1. polar orthorhombic (Pca21) HfO2, (101) film at -3% biaxial strain, uniform polarization reversal with oxygen crossing the cation planes, through Pbcm: r²SCAN (remark: not checked against measurements) ΔEsw (switching barrier) 145.8 meV per formula unit, c-axis spontaneous polarization, half the polarization change on switching 68.0 μC cm⁻²
2. polar orthorhombic (Pca21) ZrO2 with Si on 6.25% of the cation sites, (111) film at +1% biaxial strain, one quasi-random Zr30Si2O64 cell, lowest unconstrained path found for polarization reversal in 32 formula units: HSE06 on r2SCAN+rVV10 geometries (remark: not checked against measurements; the polar phase is strongly distorted; the path passes a structure below both polar states) ΔEsw (switching barrier) 5.7 meV per formula unit
3. polar orthorhombic (Pca21) ZrO2 with Gd on 6.25% of the cation sites and Nb on 6.25% of the cation sites, stress-free, one quasi-random Zr28Gd2Nb2O64 cell, uniform polarization reversal with the polar and spacer layers swapping roles: r2SCAN+rVV10 (remark: not checked against measurements) ΔEsw (switching barrier) 31.4 meV per formula unit, energy of the switched state relative to the initial state, with the dopant sites unchanged -2.0 meV per formula unit, c-axis spontaneous polarization, half the polarization change on switching 53.3 μC cm⁻²
4. wurtzite AlN with In on 16.7% of the cation sites, (0001) film at -2% biaxial strain, one quasi-random Al40In8N48 cell, lowest unconstrained path found for polarization reversal in 48 formula units: r²SCAN (remark: not checked against measurements) ΔEsw (switching barrier) 102.6 meV per formula unit
5. polar orthorhombic (Pca21) ZrO2 with Y on 6.25% of the cation sites and compensating vacancies on 1.56% of the O sites, (111) film, -1% biaxial strain, Zr30Y2O63 SQS cell, homogeneous polarization switching via Pbcm with O crossing the cation planes: GGA-PBEsol (remark: not checked against measurements) ΔEsw (switching barrier) 131.3 meV per formula unit, energy of the switched state relative to the initial state, with the dopant sites unchanged 5.0 meV per formula unit, c-axis spontaneous polarization, half the polarization change on switching 65.8 μC cm⁻²
6. cerium-doped HfO2 in the polar Pca2_1 phase, Ce on 18.8% of cation sites, zero stress, single Hf26Ce6O64 SQS cell, homogeneous polarization switching with polar and spacer layers interchanged: HSE06 on r2SCAN+rVV10 geometries (remark: not checked against measurements; may be too low, as this method's own top may lie elsewhere; another path to the same state is lower) ΔEsw (switching barrier) 32.5 meV per formula unit
7. carbon-doped ZrO2 in the polar Pca2_1 phase, C on 3.12% of cation sites, stress-free, one Zr31CO64 SQS, homogeneous ferroelectric reversal along the tetragonal-mediated path: HSE06 on r2SCAN+rVV10 geometries (remark: not checked against measurements) ΔEsw (switching barrier) 84.1 meV per formula unit
8. ZrO2 doped with 6.25% Mo (cation-site basis) in the polar orthorhombic Pca2_1 phase, with 3.12% cation vacancies (cation-site basis) as charge compensation, stress-free, one Zr29Mo2O64 SQS, homogeneous ferroelectric reversal along the tetragonal-mediated path: HSE06 on r2SCAN+rVV10 geometries (remark: not checked against measurements) ΔEsw (switching barrier) 23.7 meV per formula unit
9. cation-deficient wurtzite Al0.67Sc0.33N with 6.25% of cation sites vacant to compensate Ge on 18.8% of cation sites, zero stress, single Al20Sc16Ge9N48 SQS, homogeneous polarization switching via the nonpolar h-BN-like phase: HSE06 on r2SCAN+rVV10 geometries (remark: not checked against measurements) ΔEsw (switching barrier) 122.7 meV per formula unit
10. Pca2₁ HfO2 with Al on 3.12% and Nb on 3.12% of the cation sites, unstressed, one Hf30AlNbO64 SQS, +P to −P along the lowest unconstrained path located, 32 f.u. switched: DFT-LDA (remark: not checked against measurements) ΔEsw (switching barrier) 56.5 meV per formula unit
11. polar orthorhombic (Pca21) Hf0.5Zr0.5O2 with Gd on 6.25% of the cation sites and compensating vacancies on 1.56% of the O sites, unstressed, one Hf15Zr15Gd2O63 SQS, +P to −P along the lowest unconstrained path located, 32 f.u. switched: r2SCAN+rVV10 (remark: not checked against measurements) ΔEsw (switching barrier) 42.0 meV per formula unit
12. Gd-doped wurtzite AlN with Gd on 16.7% of cation sites, (0001) thin film, +2% epitaxial strain, one Al40Gd8N48 SQS supercell, lowest unconstrained path found for ferroelectric switching of 48 f.u.: DFT-LDA (remark: not checked against measurements) ΔEsw (switching barrier) 59.2 meV per formula unit
13. polar orthorhombic (Pca21) HfO2 with Ba on 3.12% of the cation sites and compensating vacancies on 1.56% of the O sites, (111) film at -3% biaxial strain, one quasi-random Hf31BaO63 cell, lowest unconstrained path found for polarization reversal in 32 formula units: r²SCAN (remark: not checked against measurements) ΔEsw (switching barrier) 22.4 meV per formula unit
14. titanium-doped HfO2 in the polar Pca2_1 phase, Ti on 12.5% of cation sites, stress-free, one Hf28Ti4O64 SQS, homogeneous ferroelectric reversal along the tetragonal-mediated path: GGA-PBEsol (remark: not checked against measurements; the tetragonal structure is distorted) ΔEsw (switching barrier) 64.5 meV per formula unit, energy of the switched state relative to the initial state, with the dopant sites unchanged 2.1 meV per formula unit, c-axis spontaneous polarization, half the polarization change on switching 55.2 μC cm⁻²
15. polar orthorhombic (Pca21) Hf0.5Zr0.5O2, (001) film at +3% biaxial strain, one quasi-random Hf16Zr16O64 cell, uniform polarization reversal with oxygen crossing the cation planes, through Pbcm: r2SCAN+rVV10 (remark: not checked against measurements) ΔEsw (switching barrier) 158.2 meV per formula unit, c-axis spontaneous polarization, half the polarization change on switching 73.3 μC cm⁻²
16. cerium-doped Hf0.5Zr0.5O2 in the polar Pca2_1 phase, Ce on 6.25% of cation sites, (001) film, -1% biaxial strain, Hf15Zr15Ce2O64 SQS cell, homogeneous polarization switching via Pbcm with O crossing the cation planes: DFT-LDA (remark: not checked against measurements) ΔEsw (switching barrier) 140.4 meV per formula unit, energy of the switched state relative to the initial state, with the dopant sites unchanged -0.1 meV per formula unit, c-axis spontaneous polarization, half the polarization change on switching 68.8 μC cm⁻²
17. In-doped wurtzite GaN with In on 16.7% of cation sites, unstressed, one Ga40In8N48 SQS, +P to −P along the lowest unconstrained path located, 48 f.u. switched: HSE06 on r2SCAN+rVV10 geometries (remark: not checked against measurements) ΔEsw (switching barrier) 110.6 meV per formula unit
18. polar orthorhombic (Pca21) HfO2 with La on 6.25% of the cation sites and compensating vacancies on 1.56% of the O sites, with the dopants filling adjacent cation planes in turn, normal to the polar phase's c axis, stress-free, Hf30La2O63 cell, lowest unconstrained path found for polarization reversal in 32 formula units: r²SCAN (remark: not checked against measurements) ΔEsw (switching barrier) 45.5 meV per formula unit
19. Ca and Ti co-doped wurtzite AlN (8.33% and 8.33% of cation sites, respectively), zero stress, single Al40Ca4Ti4N48 SQS, homogeneous polarization switching via the nonpolar h-BN-like phase: r2SCAN+rVV10 (remark: not checked against measurements) ΔEsw (switching barrier) 183.9 meV per formula unit, energy of the switched state relative to the initial state, with the dopant sites unchanged 15.3 meV per formula unit, c-axis spontaneous polarization, half the polarization change on switching 126.8 μC cm⁻²
20. polar orthorhombic (Pca21) Hf0.5Zr0.5O2 with Ge on 6.25% of the cation sites, (001) film at -2% biaxial strain, one quasi-random Hf15Zr15Ge2O64 cell, lowest unconstrained path found for polarization reversal in 32 formula units: r2SCAN+rVV10 (remark: not checked against measurements) ΔEsw (switching barrier) 19.7 meV per formula unit
21. Y-doped wurtzite GaN with Y on 8.33% of cation sites, (0001) epitaxial film, biaxial strain of -1%, alloy modelled by one Ga44Y4N48 SQS, spatially uniform P reversal passing through hexagonal BN-like layers: r2SCAN+rVV10 (remark: not checked against measurements) ΔEsw (switching barrier) 555.1 meV per formula unit, energy of the switched state relative to the initial state, with the dopant sites unchanged 0.4 meV per formula unit
22. ZrO2 doped with 12.5% V (cation-site basis) in the polar orthorhombic Pca2_1 phase, with 3.12% cation vacancies (cation-site basis) as charge compensation, zero stress, single Zr27V4O64 SQS cell, homogeneous polarization switching with polar and spacer layers interchanged: HSE06 on r2SCAN+rVV10 geometries (remark: not checked against measurements) ΔEsw (switching barrier) 45.6 meV per formula unit
23. wurtzite AlN with Mg on 25% of the cation sites and Mo on 8.33% of the cation sites, stress-free, one quasi-random Al32Mg12Mo4N48 cell, lowest unconstrained path found for polarization reversal in 48 formula units: GGA-PBEsol (remark: not checked against measurements; may be too low) ΔEsw (switching barrier) 75.8 meV per formula unit
24. hexagonal wurtzite AlN having Zn on 18.8% of its cation sites and compensating vacancies on 6.25% of its N sites, unstressed, one Al39Zn9N45 SQS, +P to −P along the lowest unconstrained path located, 48 f.u. switched: r2SCAN+rVV10 (remark: not checked against measurements) ΔEsw (switching barrier) 76.4 meV per formula unit
25. Pca2₁ ZrO2 with Y on 6.25% and Nb on 6.25% of the cation sites, (001) thin film, -2% epitaxial strain, one Zr28Y2Nb2O64 SQS supercell, lowest unconstrained path found for ferroelectric switching of 32 f.u.: GGA-PBEsol (remark: not checked against measurements; the path passes a structure below both polar states) ΔEsw (switching barrier) 27.6 meV per formula unit
26. polar orthorhombic (Pca21) Hf0.5Zr0.5O2 with Ga on 6.25% of the cation sites and compensating vacancies on 1.56% of the O sites, (001) film at +1% biaxial strain, one quasi-random Hf15Zr15Ga2O63 cell, uniform polarization reversal through the tetragonal structure: r2SCAN+rVV10 (remark: not checked against measurements; the tetragonal structure is distorted) ΔEsw (switching barrier) 41.7 meV per formula unit, energy of the switched state relative to the initial state, with the dopant sites unchanged 32.6 meV per formula unit, c-axis spontaneous polarization, half the polarization change on switching 41.1 μC cm⁻²
27. polar orthorhombic (Pca21) Hf0.5Zr0.5O2 with uncompensated vacancies on 3.12% of the O sites, stress-free, one quasi-random Hf16Zr16O62 cell, uniform polarization reversal with oxygen crossing the cation planes, through Pbcm: r2SCAN+rVV10 (remark: not checked against measurements) ΔEsw (switching barrier) 127.4 meV per formula unit, energy of the switched state relative to the initial state, with the dopant sites unchanged 0.9 meV per formula unit, c-axis spontaneous polarization, half the polarization change on switching 65.5 μC cm⁻²
28. cerium-doped ZrO2 in the polar Pca2_1 phase, Ce on 6.25% of cation sites, (111) thin film, +2% epitaxial strain, one Zr30Ce2O64 SQS supercell, lowest unconstrained path found for ferroelectric switching of 32 f.u.: r²SCAN (remark: not checked against measurements) ΔEsw (switching barrier) 15.6 meV per formula unit
29. polar orthorhombic (Pca21) Hf0.5Zr0.5O2 with Y on 6.25% of the cation sites and compensating vacancies on 1.56% of the O sites, (111) film, 0% biaxial strain, Hf15Zr15Y2O63 SQS cell, homogeneous polarization switching via Pbcm with O crossing the cation planes: r²SCAN (remark: not checked against measurements) ΔEsw (switching barrier) 159.2 meV per formula unit, energy of the switched state relative to the initial state, with the dopant sites unchanged 3.7 meV per formula unit, c-axis spontaneous polarization, half the polarization change on switching 67.7 μC cm⁻²
30. polar orthorhombic (Pca21) Hf0.5Zr0.5O2 with Al on 12.5% of the cation sites, Ce on 6.25% of the cation sites and compensating vacancies on 3.12% of the O sites, stress-free, one quasi-random Hf13Zr13Al4Ce2O62 cell, lowest unconstrained path found for polarization reversal in 32 formula units: r²SCAN (remark: not checked against measurements) ΔEsw (switching barrier) 54.7 meV per formula unit
31. polar orthorhombic (Pca21) ZrO2 with Gd on 6.25% of the cation sites and compensating vacancies on 1.56% of the O sites, ε = 0% (biaxial), (111) film, Zr30Gd2O63 SQS supercell, uniform P reversal along the tetragonal-mediated path: r²SCAN (remark: not checked against measurements) ΔEsw (switching barrier) 27.7 meV per formula unit, energy of the switched state relative to the initial state, with the dopant sites unchanged 15.1 meV per formula unit, c-axis spontaneous polarization, half the polarization change on switching 46.1 μC cm⁻²
32. B-doped wurtzite Al0.67Sc0.33N with B on 16.7% of cation sites, unstressed, one Al24Sc16B8N48 SQS, +P to −P along the lowest unconstrained path located, 48 f.u. switched: HSE06 on r2SCAN+rVV10 geometries (remark: not checked against measurements) ΔEsw (switching barrier) 59.0 meV per formula unit